Simulation summary

Compound, Space group, System, Functional, Remark, Result, experiment
Cd2HgTe3, "Cmc21, orthorhombic", "(100) surface plane, 13.8 Å film", DFT-PBEsol, -, E_surf 0.23 J/m2, -
Au2CuSn, R3m, "Pt substituting for Au (10-fold site), 1 in 16", DFT (r2SCAN), -, energy of substitution -0.57 eV, -
Li4OsH6, "R-3c, rhombohedral", "substitutional rhodium impurity at the osmium site, 1 in 4", MS1, doubtful, net μ_spin per cell 0.408 μB; max. atomic spin moment ms 0.150 μB, -
ScPt4Al3, "R-3m, rhombohedral", "(11-20) surface plane, 8.6 Å film", HSE12s, doubtful: it includes the strain energy of another functional's geometry, E_surf 1.60 J/m2, -
YIrSn, "Pnma, orthorhombic", "(001) surface plane, 11.9 Å film", DFT (r2SCAN), -, "near-Fermi-level density of states (DOS, window half-width ≈ 0.2 eV) 0.628 states/eV per atom", -
Rb2LiAlF6, "P-3m1, trigonal", "(11-20) surface plane, 8.8 Å film", r2SCAN+SOC, doubtful: it includes the strain energy of another functional's geometry, E_surf 0.34 J/m2, -
BaAg12, "C2/m, monoclinic", "neutral native silver interstitial, 26-atom cell", hybrid DFT (HSE06), -, "near-Fermi-level density of states (DOS, window half-width ≈ 0.4 eV) 0.243 states/eV per atom", -
TaW2Mo, "P4/mmm, tetragonal", "substitutional hafnium impurity at the tantalum site, 1 in 8", DFT (r2SCAN), -, a 3.193 Å; cell parameter along the c axis 6.414 Å; average nearest-neighbor distance at the 8-coordinate dopant site 2.818 Å; lattice volume change on a per-atom basis 0.456 %, -
SrCaNiZn, R3m, "neutral Zn vacancy, 28-atom cell", PBEsol+DMFT, -, largest paramagnetic-state d-shell local moment at long times 0.026 μB; maximum short-time (τ = 0) d-shell moment 0.836 μB, -
Na2SrCoO4, "I-4, tetragonal", "(100) surface plane, 5.7 Å film", hybrid DFT (HSE06), -, magnetic moment 0.38 μB per atom, -
Sc2PdAg, "Fm-3m, cubic", "(110) surface plane, 7.0 Å film", DFT (r2SCAN), -, "near-Fermi-level density of states (DOS, window half-width ≈ 0.2 eV) 0.802 states/eV per atom", -
LuAg4, "I4/m, tetragonal", "(110) surface plane, 9.4 Å film", DFT (r2SCAN), -, electron work function 4.18 eV, -
Pb2SnS3, "Pmmn, orthorhombic", "(010) surface plane, 12.4 Å film", DFT (LDA), doubtful: it includes the strain energy of another functional's geometry, E_surf 0.37 J/m2, -
TaNb3Pt4Si4, Pm, -, OFR2, doubtful: it includes the strain energy of another functional's geometry, formation energy from the elements -0.78 eV atom⁻¹, -
CsRbInBiI6, R3, -, hybrid DFT (HSE06), -, formation energy from the elements -1.07 eV atom⁻¹, -
CsHPtF6, "C2, monoclinic", -, DFT (r2SCAN), -, computed largest spacing between adjacent energy levels near the Fermi level 2.803 eV; computed HOMO-LUMO gap 2.803 eV, -
RhPt4Al5, "P4/m, tetragonal", "(110) surface plane, 9.5 Å film", MACE-MPA-0 (machine-learned potential), -, E_surf 1.62 J/m2, -
Mg2Zn3SSe4, "Imm2, orthorhombic", "(100) surface plane, 8.0 Å film", HISS, -, computed electronic band gap 3.64 eV, -
purple plague (gold dialuminide), "Fm-3m, cubic", -, DFT-PBEsol, -, "near-Fermi-level density of states (DOS, window half-width ≈ 0.4 eV) 0.300 states/eV per atom", -
TiNi9Si2, P4/mmm, -, DFT (LDA), -, "near-Fermi-level density of states (DOS, window half-width ≈ 0.4 eV) 0.612 states/eV per atom", -
Hf2BTe, "R-3m, rhombohedral", "neutral boron vacancy defect, 28-atom cell", DFT (r2SCAN), -, "near-Fermi-level density of states (DOS, window half-width ≈ 0.4 eV) 0.379 states/eV per atom", -
LiSnBr3, -, "neutral lithium vacancy defect in a sheet, 20-atom cell", r2SCAN+D3(BJ), -, computed largest spacing between adjacent energy levels near the Fermi level 2.136 eV; computed HOMO-LUMO gap 0.074 eV, -
La2Pt3As, "Fmmm, orthorhombic", "substitutional zinc impurity at the arsenic site, 1 in 6", DFT (r2SCAN), -, energy of substitution 1.61 eV, -
Ag2MnCl5, P1, "neutral Mn-on-Ag antisite (4-fold site), 32-atom cell", DFT-PBEsol, -, mean outward displacement of first-shell atoms from the defect site -0.226 Å; largest host-atom relaxation distance 1.649 Å, -
LaPrAg2O5, Cm, -, DFT-PBEsol, -, mean interatomic distance between lanthanum and its 8 nearest neighbouring atoms 2.556 Å; mean interatomic distance between praseodymium and its 8 nearest neighbouring atoms 2.479 Å, -
YSc3Cu4, "P4/mmm, tetragonal", "neutral scandium vacancy defect (site 2 of 3), 32-atom cell", r2SCAN+SOC, -, "near-Fermi-level density of states (DOS, window half-width ≈ 0.4 eV) 0.697 states/eV per atom", -
Fe4PtNi3, "R3m, rhombohedral", "(11-20) surface plane, 5.1 Å film", DFT-PBEsol, "doubtful: the cells may differ in a second way, such as a distortion that only some of them made, so their differences needn't come from the stated change", magnetic moment 1.69 μB per atom, -
AgCu3, -, "film with its surfaces parallel to the (110) planes, about 8 Å thick ({100} on the underlying cubic axes), with Pt for the outermost Ag", HSE03, doubtful, "near-Fermi-level density of states (DOS, window half-width ≈ 0.2 eV) 0.211 states/eV per atom", -
VPd5, "Cmmm, orthorhombic", "(100) surface plane, 5.8 Å film", DFT-PBEsol, -, magnetic moment 0.17 μB per atom, -
Mg2Hg2SeTe3, Pm, -, PET-MAD-S 1.6 (machine-learned potential), -, formation energy from the elements -0.68 eV atom⁻¹, -
lutetium(III) phosphate, "I41/a, tetragonal", "(001) surface plane, 5.5 Å film", HISS, -, computed smallest direct gap 7.374 eV, bulk LuPO4 (I41/amd): band gap = 8.3 eV
Mn2CrGeN, I4/mcm, "(100) surface, 10.3 Å film", PBEsol+DMFT, -, largest paramagnetic-state d-shell local moment at long times 3.286 μB; maximum short-time (τ = 0) d-shell moment 3.495 μB, -